{"compound": "Pd2Si", "space_group": "Fm-3m", "system": "Bi-on-Si substitution, 1 in 8", "method": "AM05", "density of states within about 0.4 eV of the Fermi energy [states/eV per atom]": 0.512}
{"compound": "SnZrHf2S8", "space_group": "C2/m", "system": "atomically thin sheet, 1 layer", "method": "HSE12", "electron effective mass [m_e]": 0.37}